Crystal & Space group & System & Method & Remark & Result \\
\hline
WP (tungsten phosphide) & I4₁md & - & r²SCAN & - & electronic DOS in a window of about ±0.2 eV centered on the Fermi energy 0.506 states/eV per atom; mean carrier speed at the Fermi energy 4.972 10⁵ m/s \\
Ag₂SnPbTe₄ & Fmm2 & on the lattice of Ag2SnGeTe4 & vdW-DF2 & - & electronic DOS in a window of about ±0.2 eV centered on the Fermi energy 0.197 states/eV per atom \\
V₅Co & Cmmm & +1.5% biaxial strain in the (001) plane, other dimensions held & r²SCAN & - & electronic DOS in a window of about ±0.2 eV centered on the Fermi energy 0.916 states/eV per atom; total energy per atom referenced to zero strain 7.554 meV/atom; average in-plane stress (tensile positive) 6.405 GPa \\
Ca₈Cu & Fm3̄m & - & LDA & doubtful & electronic DOS in a window of about ±0.2 eV centered on the Fermi energy 1.271 states/eV per atom \\